[r2SCAN meta-GGA] CdSe (100) [P42/mnm, No. 136], 11.1 Å film: electron affinity (EA) = 4.39 eV [expt.: CdSe (wurtzite, P63mc): electron affinity = 4.95 eV (300 K)]
[DFT (PBEsol)] CsRbOsO4 (100) [I-4, No. 82], 16.6 Å film: electron affinity (EA) = 3.44 eV
[TASK] BiSe2 [C2/m, No. 12], 2D sheet, 2 layers: electron affinity (EA) = 3.19 eV
[DFT-LDA] Cu2SnTe3 [Imm2], (100) surface, 4.3 Å film: electron affinity (EA) = 4.44 eV